First-principles data

## beta-Ga2O3 (C2/m), In on Ga's site next to a vacancy of Ga, charge -1, spin 1, on the Ga site with 4 O at a mean 1.84 Å and the Ga site with 6 O at a mean 2.00 Å, about Cs symmetry, nucleus: In with 6 O at 2.08 to 2.23 Å, part of the defect, 3.51 Å from the atom with the most spin
PBEsol on HSE06 geometries results
quadrupole coupling eQVzz/h of ¹¹⁵In: 128 MHz
net spin on the atom (in its Voronoi cell): 0.000 electrons

## bixbyite indium oxide (Ia3̄), Bi at the In position (BiIn), charge +1, spin 1/2, on the In site with 6 O at a mean 2.19 Å, about C2 symmetry, nucleus: In with 6 O at 2.12 to 2.26 Å, 3.42 Å from the atom with the most spin, mean of 2 alike
r²SCAN on HSE06 geometries results
remark: the sign means little, as η is near 1
quadrupole coupling eQVzz/h of ¹¹⁵In: -80.6 MHz

## monoclinic HfO2 (P21/c), In on Hf's site next to Nb on Hf's site, charge +1, spin 1/2, about C1 symmetry, nucleus: In with 7 O at 2.09 to 2.34 Å, part of the defect, 2.21 Å from the atom with the most spin
HSE06 results
quadrupole coupling eQVzz/h of ¹¹⁵In: 109 MHz
field-gradient asymmetry η: 0.69
net spin on the atom (in its Voronoi cell): -0.004 electrons
net s spin on the atom (in its PAW sphere): -0.003 electrons
net p spin on the atom (in its PAW sphere): -0.005 electrons

## InGaZnO₄ (IGZO) (P2/m), W-Zn pair (WIn–ZnGa), Ga and Zn ordered in rows, charge 0, spin 1, on the In site with 6 O at a mean 2.19 Å, about Cs symmetry, nucleus: In with 6 O at 2.14 to 2.24 Å, 3.34 Å from the atom with the most spin, mean of 2 alike
PBEsol on HSE06 geometries results
remark: sensitive to the k-mesh
quadrupole coupling eQVzz/h of ¹¹⁵In: 147 MHz
net spin on the atom (in its Voronoi cell): 0.027 electrons